First-principles data

| formula | symmetry | experimental value | theory | result |
|---|---|---|---|---|
| C15H16N2O | #9 | - | r2SCAN+rVV10 shifted to the HSE06 gap | photon energy at which the direct absorption coefficient reaches 1 μm⁻¹ 4.03 eV; calculated excess of the optical onset over the energy gap 0.01 eV; photon energy at which the direct absorption coefficient reaches 10 μm⁻¹ 4.36 eV; optical absorption coefficient for vertical transitions at a wavelength of 589 nm 0.00 per μm; ideal solar cell efficiency for a 0.5 μm thick absorber with direct absorption only 0.0 % |
| SrAg3S3 | #148 | - | r²SCAN | per-atom electron population of the occupied Ag(4d) states 9.8; E_F-referenced center of mass of the occupied Ag 4d partial DOS -3.42 eV; per-atom electron population of the occupied S(3p) states 5.1; E_F-referenced center of mass of the occupied S 3p partial DOS -2.50 eV |
| Y3Ag4Ga2 | #12 | - | r²SCAN | (ρλ)_max (worst transport axis) 19.1 ×10⁻¹⁶ Ω m² |
| Fe5Pt4 | #139 | - | r²SCAN | platinum site moment 0.37 μB |
| HfRu2Al10 | #63 | - | r²SCAN | CIE L* 79; CIE 1976 a* coordinate 1; CIELAB b* 1; CIELAB chroma 1 |
| Sc2Zr | #12 | - | r²SCAN | DOS at the Fermi level 0.96 per eV per atom |
| BaPt4As6 | C2/c | - | r²SCAN | Pugh's ratio B/G 2.00; longitudinal elastic wave velocity (v_l) 4.49 km s⁻¹; v_t 2.46 km s⁻¹; mean sound velocity v_m 2.74 km s⁻¹; θ_D 300 K; minimum lattice thermal conductivity 0.71 W/m-K |
| half-Heusler ZrNiSn | F-43m | density = 7.81 g/cm³ (MgAgAs type, X-ray density, X-ray powder diffraction) | r²SCAN | energy above the ground-state hull 0.0 meV/atom; E_coh 5.29 eV atom⁻¹; ρ 7.81 g/cm3; ΔE_f with SOC -0.754 eV atom⁻¹ |
| YbFeB4 | #55 | - | r²SCAN | iron electric field gradient (V_zz) 2.63 ×10²¹ V/m²; quadrupole asymmetry parameter for iron 0.32 |
| Y5GeSe4 | #71 | - | r²SCAN | reflectivity (450 nm) 27 %; reflectivity (550 nm) 27 %; reflectivity (633 nm) 22 %; reflectivity (650 nm) 22 % |
| Sr2Al7Sn | #115 | - | r²SCAN | calculated band-gap energy 0.00 eV |
| LaMg11Pd | C2/m | - | r²SCAN | spectral extent of optical hyperbolicity 0.00 eV; mean imaginary dielectric constant ε₂ due to interband transitions at wavelengths of 800 to 2500 nm 54 |